{"formula": "K3NbO2SeS", "sg": "No. 8", "xc": "r²SCAN", "volume [Å³ per atom]": 28}
{"formula": "SrBiAsS6", "sg": "No. 149", "xc": "WC", "volume [Å³ per atom]": 26}